Task: estimate the HISS result for an O vacancy with 2 N in place of 2 O beside it near the interface of amorphous Al2O3 on amorphous InGaZnO4 (1.5 Å into the amorphous InGaZnO4 from interface 1) (remark: one site in one model; a nearby site is lower; a lower state of another sort isn't counted; a lower structure may be missing; not checked against measurements).
Answer: passivation reaction energy (exothermic negative), chemical potentials from N<sub>2</sub> and O<sub>2</sub> molecules, Fermi level at midgap of amorphous InGaZnO<sub>4</sub> 7.73 eV

Task: estimate the HISS result for a vacant O site with 2 N occupying 2 adjacent O sites, near the amorphous SiO<sub>2</sub>/amorphous InGaZnO<sub>4</sub> interface (1.3 angstroms inside the InGaZnO<sub>4</sub> (amorphous) from interface 1) (remark: one site in one model; a lower structure may be missing; a nearby site is lower; a lower state of another sort isn't counted; includes a wider rearrangement of the stack; an unsure charge correction; not checked against measurements).
Answer: passivation reaction energy (exothermic negative), chemical potentials from N<sub>2</sub> and O<sub>2</sub> molecules, Fermi level at midgap of amorphous InGaZnO<sub>4</sub> 8.65 eV

Q: What does r²SCAN give for a vacant O site with 2 N occupying 2 adjacent O sites, near the amorphous HfO<sub>2</sub>/amorphous InGaZn<sub>4</sub>O<sub>7</sub> interface (0.6 angstroms inside the InGaZn<sub>4</sub>O<sub>7</sub> (amorphous) from interface 1) (remark: one site in one model; a nearby site is lower; a lower state of another sort isn't counted; includes a wider rearrangement of the stack; a lower structure may be missing; the defect moves or rebonds away from this site; not checked against measurements)?
A: The passivation reaction energy (exothermic negative), chemical potentials from N<sub>2</sub> and O<sub>2</sub> molecules, Fermi level at midgap of amorphous InGaZn<sub>4</sub>O<sub>7</sub> is 6.61 eV.